monoclinic IGZO (InGaZnO₄) (P2/m), point defect V_Ga, ordered cation arrangement, net magnetization 1 μB (q = 0), 0 μB (q = -1); HISS (remark: one charge is never the lowest (negative U); the same atoms are lower as another defect; such values missed their lab check); vertical photoionization energy (electron release from charge -1): 3.19 eV; vertical emission energy if radiative (hole capture at charge -1): 0.85 eV
gaseous MoSCl3, name: trichlorosulfidomolybdenum; ωB97X-D3(BJ); lowest Hirshfeld spin population on one Cl atom: 0.03; highest Hirshfeld spin population on one Cl atom: 0.10
a-In–Ga–Zn–O with cation ratio In:Ga:Zn = 2:3:1, Ga atom (bonded to 4 O; 3.00 Å from the defect) at an O vacancy holding two H (charge 0; as two H on metals; the missing O was bonded to 1 In and 2 Ga; nearest metals Ga at 1.8 Å, In at 2.1 Å, Ga at 2.5 Å, Zn at 3.3 Å and Ga at 3.4 Å); r²SCAN (remark: not checked against measurements; a learned potential made the glass; with the core hole its sign may differ); initial-state Ga 1s binding-energy shift (relative to its element's mean in the defect-free film): 0.07 eV; initial-state Ga 1s binding-energy shift (relative to the same atom without the defect): 0.16 eV
bare W(110), reaction PhSH → SPh* + H* (by S-H scission; PhSH = benzenethiol), 1.13 nm² cell; RPBE//r2SCAN+rVV10 (remark: not checked against measurements); reaction energy (from the separated reactants to the adsorbed products): -3.17 eV
the gas-phase dissociation Nb(NMe2)2 → Nb(NMe2) + NMe2; r2SCAN-D4//ωB97X-D3(BJ) (remark: not checked against measurements); bond dissociation energy at 0 K: 3.37 eV
reaction Ru(acac)2(CO)2(g) + 19/3 O3(g) → Ru(s) + 6 CO2(g) + 6 CO(g) + 7 H2O(g), acac: acetylacetonate; ωB97M(2) with measured sublimation enthalpies (remark: the same calculation in ωB97M-V missed its lab check); reaction enthalpy at 298 K: -48.08 eV
perovskite (SrTiO₃)_8 containing 4 substitutional Ba at Sr positions, one quasi-random cell, (001) film clamped to the lattice of SrVO3, space group P42mc; r2SCAN+rVV10 (remark: not checked against measurements; for one orientation of the dopants); mean bond length of Sr: 2.691 Å; shortest bond of Sr: 2.580 Å; effective coordination number of Sr: 10.2; largest displacement of Sr from its ideal site: 0.30 Å; mean bond length of Ba: 2.802 Å; shortest bond of Ba: 2.719 Å
Si(001)-(2×1) surface covered with adsorbed chlorine, band of the antisymmetric Si-Cl stretch of Cl bonded to Si (2 modes per cell) at the reacting site after the step SiCl2(g) + Cl* → SiCl3* (at a surface Ge atom next to Si), in-plane cell area of 2.4 nm²; rev-vdW-DF2 (remark: not checked against measurements; the product may have lower forms); infrared intensity (per cell, field normal to the surface): 24 km/mol
bare AlN(10-10); r2SCAN ΔSCF on r2SCAN+rVV10 geometries (remark: its lab check passed, but had no case like this); core-level N 1s binding energy (interior line, about 4 Å deep, from the vacuum level, calibrated to one measured line): 401.11 eV
V_O with 2 added H near the m-HfO₂(001)/a-SiO₂ interface, d = 0.5 Å from interface 2 into m-HfO₂; HSE06 (remark: one site in one model; the passivant doesn't stay bonded at the defect); net spin moment (charge state +3): 1 μB; largest Hirshfeld spin of one atom, on Si (charge state +3): 0.69 μB
a-In–Ga–Zn–O with cation ratio In:Ga:Zn = 1:4:1, metal with a share of the trapped electrons at interstitial H (charge -1; with two electrons trapped on metals); LAK ΔSCF on r2SCAN geometries (remark: not checked against measurements; a learned potential made the glass; some sites may ionize in a larger cell; most sites include a lasting rearrangement of the glass; most sites are probably less stable than at charge +1); scatter (1σ) of the core-level In 3d binding-energy shift (over 9 sites where that is In): 0.30 eV
amorphous In-Ga-Zn oxide (In:Ga:Zn = 1:3:2), Ga atom (neighbours O at 1.82, 1.83 and 1.90 Å; H at 1.63 Å; nearest metal In at 3.04 Å; 1.63 Å from the defect) at an O vacancy holding one H (charge 0; as H on metal; the missing O was bonded to 2 In and 1 Ga; nearest metals In at 1.7 Å, In at 2.0 Å, Ga at 2.2 Å, Zn at 3.4 Å and Zn at 3.5 Å); HSE06 on r2SCAN geometries (remark: a learned potential made the glass; this form is never the stable one in HSE06); net s spin on the atom (in its PAW sphere): 0.009 electrons; net p spin on the atom (in its PAW sphere): 0.020 electrons; net d spin on the atom (in its PAW sphere): 0.006 electrons
Cu (111), bare, reaction Ru(dmbd)(CO)3 → Ru(dmbd)(CO)2* + CO* (Ru(dmbd)(CO)3 = tricarbonyl(2,3-dimethylbutadiene)ruthenium) at a full inhibitor layer of acetic acid (bound by AcOH → C2H3O2* + ½ H2; 6.7 per nm²), supercell area 1.48 nm², p_gas = 10 Pa; transition-state theory on optB88-vdW//r2SCAN+rVV10 (remark: not checked against measurements; a higher saddle may lie on the way; a surface atom is drawn up, over an unknown barrier; from a constrained structure, not a true saddle; with estimated vibrations); log10 of the rate constant of the reaction from the adsorbed state in s⁻¹ (250 °C): -8.1
second intermediate in the aqueous cleavage of the Si-Si bond of SiH(OH)-Si on an edge of a ten-atom cage cut from silicon and capped with H, as on a (100) face (a cluster model of silicon) by HF, 3 further explicit waters, etchant at 1 mol/L, associative path; at this point: with the bond broken and a new group on the center; B3LYP-D4/C-PCM; Si-Si distance (bond to the leaving group): 4.247 Å; Si-F distance (new bond): 1.636 Å; angle between the new bond and the bond to the leaving group: 111 degrees
α-quartz SiO2 (P3221), N on O's site next to interstitial F, charge +1, spin 1/2, about C1 symmetry, nucleus: F with 1 N at 1.33 Å, part of the defect, 1.33 Å from the atom with the most spin; r2SCAN on HSE06 geometries (remark: in a test radical the isotropic part was over 25% off the all-electron value); isotropic ¹⁹F hyperfine coupling a: 238 MHz; axial ¹⁹F hyperfine coupling b (A∥ = a + 2b): 331 MHz
SiBrCl3 adsorbed on Si-terminated TiSi(210) (axes b < c < a); detailed balance with unit sticking on rev-vdW-DF2 (remark: this method missed its lab check on binding energies); log10 of the desorption rate constant in s⁻¹ (200 °C): 10.0; log10 of the desorption rate constant in s⁻¹ (300 °C): 11.1; log10 of the desorption rate constant in s⁻¹ (400 °C): 11.8
hydroxylated m-ZrO₂(-111) with 4.5 bridging OH/nm², tetrakis(dimethylamido)hafnium adsorbed on a full inhibitor layer of bis(dimethylamino)dimethylsilane (bound by SiMe2(NMe2)2 + H* → SiC4H12N* + C2H7N; 2.3 per nm²), A = 1.33 nm² per cell; transition-state theory on ωB97M-V//r2SCAN+rVV10 (remark: not checked against measurements; the reference layer relaxed to a lower form; with estimated vibrations); log10 of the rate constant of molecular desorption in s⁻¹ (150 °C): 12.5
HfSiO4 on Si(001), O atom (bonded to 1 Si at 1.63 Å and 2 Hf at 2.05 to 2.19 Å; 5.9 Å into the amorphous HfSiO4 from the interface) in a stack; HSE06 ΔSCF (remark: atoms' shifts narrowly missed their lab check; one small model of the interface); core-level O 1s binding-energy shift (relative to the mean line inside the amorphous HfSiO4): 0.48 eV
HfO2 (P21/c), baddeleyite structure, axes a < b < c, β = 100°, in uniaxial strain normal to (100), lateral lattice held; r²SCAN (remark: past the first instability in r2SCAN); strain energy (at 12% tensile strain): 173.1 meV/atom; strain energy (at 12.4% tensile strain): 182.3 meV/atom
cubic rhodium aluminide (RhAl) (Pm-3m), copper atoms randomly occupying aluminum lattice sites, 24% of Al sites, equivalent to 11.8 per 100 total lattice sites, no thermal vibrations, isotropic average; r2SCAN + Kubo-Greenwood on PBEsol geometries (remark: not checked against measurements); residual resistivity: 36.8 μΩ cm; residual resistivity per defect concentration: 3.1 μΩ cm per % of sites
the gas-phase ion-pair formation e⁻ + SnMe3(SiMe3) → SnMe3⁻ + SiMe3⁺ + e⁻; ωB97M-V//ωB97X-D3(BJ) (remark: not checked against measurements); thermochemical threshold energy at 0 K: 7.47 eV
Mo (110), bare, (dimethylamino)dimethyl(3,3,3-trifluoropropyl)silane adsorbed, supercell area 1.12 nm², p_gas = 10 Pa; transition-state theory on r2SCAN+rVV10; log10 of the equilibrium fractional coverage by the intact molecule, ignoring reactions (250 °C): -1.7
wurtzite gallium nitride (P6₃mc), diffusion of Ga-site Fe via Ga vacancies, path: the lowest for long-range travel within one plane, charge -3; GGA-PBEsol (remark: a rival form or path lies close; the supercell may bias an open shell's anisotropy; not checked against measurements); slope of the migration barrier with tensile biaxial strain in the (001) plane: 108 meV/%; slope of the migration barrier with tensile strain under uniaxial stress along [100] (minimum over orientations): -2 meV/%; slope of the migration barrier with tensile strain under uniaxial stress along [100] (maximum over orientations): 113 meV/%
bare α-Al2O3(0001), ordered monolayer of the amine C12H27N (R-NH2 → RNH2*, R = dodecyl), 2.56 molecules per nm², 1 per cell; r2SCAN+rVV10 on rev-vdW-DF2 geometries (remark: this kind of calculation missed its lab check; such changes were mostly too negative); change in work function on coating (the step in the vacuum level, with no band bending): -1.71 eV